Simulation summary

Si(100)-p(2×2) (clean, buckled dimers), gain peak (mostly the symmetric C-H stretch of CH3 bonded to N) in the infrared difference spectrum (after less before, reacting groups only, field normal to the surface, 20 cm-1 line width) of the step SiMe3(NMe2) → SiMe3* + NMe2*, simulation cell of 1.2 nm²
functional: r2SCAN+rVV10
remark: the product may have lower forms
harmonic wavenumber: 2954 cm-1